First-principles data

Formula, Symmetry, Theory, Result
LaTiAgN, No. 63, r2SCAN meta-GGA, volume 18.3 Å³ per atom
NbWIrCu, No. 25, DFT (PBEsol), density of states within about 0.2 eV of the Fermi level 0.612 states/eV per atom; mean Fermi velocity 4.271 10⁵ m/s; shear modulus (Hill average) 83.18 GPa; Young's modulus (Hill average) 226.3 GPa; Poisson's ratio (Hill average) 0.360; longitudinal speed of sound in a polycrystal 5.011 km/s